Computed values

When Ba2FeInO5 (space group Cmc21) is calculated with r²SCAN+U shifted to the HSE06 gap, the direct absorption onset at α = 1 μm⁻¹ is 4.05 eV, the calculated absorption threshold measured from the band-gap energy is 0.17 eV, the direct absorption onset at α = 10 μm⁻¹ is 4.27 eV, the α_dir(589 nm) is 0.00 per μm and the theoretical maximum power conversion efficiency of a 0.5 μm thick solar cell from direct absorption is 0.0 %.
When Cs2Li3GaSe4 (space group Ibam) is calculated with r²SCAN+rVV10 shifted to the HSE06 gap, the direct absorption onset at α = 1 μm⁻¹ is 3.77 eV, the calculated absorption threshold measured from the band-gap energy is 0.06 eV, the direct absorption onset at α = 10 μm⁻¹ is 4.03 eV, the α_dir(589 nm) is 0.00 per μm and the theoretical maximum power conversion efficiency of a 0.5 μm thick solar cell from direct absorption is 0.3 %.
When SrPbF4 (space group P4/mmm) is calculated with r²SCAN shifted to the HSE06 gap with spin–orbit coupling, the direct absorption onset at α = 1 μm⁻¹ is 6.08 eV, the calculated absorption threshold measured from the band-gap energy is 0.83 eV, the direct absorption onset at α = 10 μm⁻¹ is 6.12 eV, the α_dir(589 nm) is 0.00 per μm and the theoretical maximum power conversion efficiency of a 0.5 μm thick solar cell from direct absorption is 0.0 %.
We ran r²SCAN+rVV10 shifted to the HSE06 gap on CsTl2AcBr6 (space group R3) and found that its direct absorption onset at α = 1 μm⁻¹ is 4.87 eV, its calculated absorption threshold measured from the band-gap energy is 0.26 eV, its direct absorption onset at α = 10 μm⁻¹ is 4.88 eV, its α_dir(589 nm) is 0.00 per μm and its theoretical maximum power conversion efficiency of a 0.5 μm thick solar cell from direct absorption is 0.0 %.
When C15H19NO3S (space group P-1) is calculated with r²SCAN+rVV10 shifted to the HSE06 gap, the direct absorption onset at α = 1 μm⁻¹ is 4.79 eV, the calculated absorption threshold measured from the band-gap energy is 0.04 eV, the direct absorption onset at α = 10 μm⁻¹ is 5.10 eV, the α_dir(589 nm) is 0.00 per μm and the theoretical maximum power conversion efficiency of a 0.5 μm thick solar cell from direct absorption is 0.0 %.
We ran r²SCAN shifted to the HSE06 gap on huntite-type YGa3(BO3)4 and found that its direct absorption onset at α = 1 μm⁻¹ is 7.11 eV, its calculated absorption threshold measured from the band-gap energy is 0.35 eV, its direct absorption onset at α = 10 μm⁻¹ is 7.66 eV, its α_dir(589 nm) is 0.00 per μm and its theoretical maximum power conversion efficiency of a 0.5 μm thick solar cell from direct absorption is 0.0 %.
When C14H14CdN6O3S2 (space group C2/c) is calculated with r²SCAN+rVV10 shifted to the HSE06 gap, the direct absorption onset at α = 1 μm⁻¹ is 4.04 eV, the calculated absorption threshold measured from the band-gap energy is 0.04 eV, the direct absorption onset at α = 10 μm⁻¹ is 4.79 eV, the α_dir(589 nm) is 0.00 per μm and the theoretical maximum power conversion efficiency of a 0.5 μm thick solar cell from direct absorption is 0.0 %.
We ran r²SCAN shifted to the HSE06 gap on ZnGeTeO6 (space group P312) and found that its direct absorption onset at α = 1 μm⁻¹ is 4.13 eV, its calculated absorption threshold measured from the band-gap energy is 0.20 eV, its direct absorption onset at α = 10 μm⁻¹ is 5.56 eV, its α_dir(589 nm) is 0.00 per μm and its theoretical maximum power conversion efficiency of a 0.5 μm thick solar cell from direct absorption is 0.0 %.
We ran r²SCAN shifted to the HSE06 gap on BiF3 (space group Cmcm) and found that its direct absorption onset at α = 1 μm⁻¹ is 6.47 eV, its calculated absorption threshold measured from the band-gap energy is 0.07 eV, its direct absorption onset at α = 10 μm⁻¹ is 6.83 eV, its α_dir(589 nm) is 0.00 per μm and its theoretical maximum power conversion efficiency of a 0.5 μm thick solar cell from direct absorption is 0.0 %.
When RbAcTiO4 (space group P21/m) is calculated with r²SCAN shifted to the HSE06 gap, the direct absorption onset at α = 1 μm⁻¹ is 5.69 eV, the calculated absorption threshold measured from the band-gap energy is 0.61 eV, the direct absorption onset at α = 10 μm⁻¹ is 6.09 eV, the α_dir(589 nm) is 0.00 per μm and the theoretical maximum power conversion efficiency of a 0.5 μm thick solar cell from direct absorption is 0.0 %.
We ran r²SCAN+rVV10 shifted to the HSE06 gap on C7H10N2O2 (space group P-1) and found that its direct absorption onset at α = 1 μm⁻¹ is 4.70 eV, its calculated absorption threshold measured from the band-gap energy is 0.08 eV, its direct absorption onset at α = 10 μm⁻¹ is 4.80 eV, its α_dir(589 nm) is 0.00 per μm and its theoretical maximum power conversion efficiency of a 0.5 μm thick solar cell from direct absorption is 0.0 %.
When CsYbP2O7 (space group P21/c) is calculated with r²SCAN shifted to the HSE06 gap, the direct absorption onset at α = 1 μm⁻¹ is 4.95 eV, the calculated absorption threshold measured from the band-gap energy is 0.01 eV, the direct absorption onset at α = 10 μm⁻¹ is 11.20 eV, the α_dir(589 nm) is 0.00 per μm and the theoretical maximum power conversion efficiency of a 0.5 μm thick solar cell from direct absorption is 0.0 %.
We ran r²SCAN+rVV10 shifted to the HSE06 gap on Cs2Na2NpS4 (space group C2/m) and found that its direct absorption onset at α = 1 μm⁻¹ is 3.19 eV, its calculated absorption threshold measured from the band-gap energy is 0.52 eV, its direct absorption onset at α = 10 μm⁻¹ is 3.37 eV, its α_dir(589 nm) is 0.00 per μm and its theoretical maximum power conversion efficiency of a 0.5 μm thick solar cell from direct absorption is 4.1 %.
We ran r²SCAN shifted to the HSE06 gap on KPaTiO5 (space group C2/c) and found that its direct absorption onset at α = 1 μm⁻¹ is 5.48 eV, its calculated absorption threshold measured from the band-gap energy is 0.28 eV, its direct absorption onset at α = 10 μm⁻¹ is 5.81 eV, its α_dir(589 nm) is 0.00 per μm and its theoretical maximum power conversion efficiency of a 0.5 μm thick solar cell from direct absorption is 0.0 %.
We ran r²SCAN shifted to the HSE06 gap with spin–orbit coupling on K4AtBr3 (space group Cmmm) and found that its direct absorption onset at α = 1 μm⁻¹ is 4.02 eV, its calculated absorption threshold measured from the band-gap energy is 0.22 eV, its direct absorption onset at α = 10 μm⁻¹ is 5.47 eV, its α_dir(589 nm) is 0.00 per μm and its theoretical maximum power conversion efficiency of a 0.5 μm thick solar cell from direct absorption is 0.1 %.
When C10H15NO2 (space group P-1) is calculated with r²SCAN+rVV10 shifted to the HSE06 gap, the direct absorption onset at α = 1 μm⁻¹ is 3.59 eV, the calculated absorption threshold measured from the band-gap energy is 0.04 eV, the direct absorption onset at α = 10 μm⁻¹ is 3.65 eV, the α_dir(589 nm) is 0.00 per μm and the theoretical maximum power conversion efficiency of a 0.5 μm thick solar cell from direct absorption is 0.9 %.